Formula & Case & Method & Remark & Areal density of contacts from the film's Sc to the electrode's Mo [per nm²] & Shortest length of contacts from the film's Sc to the electrode's Mo [Å] & Mean length of contacts from the film's Sc to the electrode's Mo [Å] \\
\hline
short-circuited Mo(110)/wurtzite Al0.67Sc0.33N(0001)/Mo(110) capacitor & 8 cation planes thick, ordered alloy with zigzag chains of the rarer cation, at +1% biaxial strain, bcc Mo strained to fit the film, abrupt single-domain model, at the interface that the polarization points toward & r2SCAN+rVV10 & not checked against measurements & 15.4 & 2.75 & 3.44 \\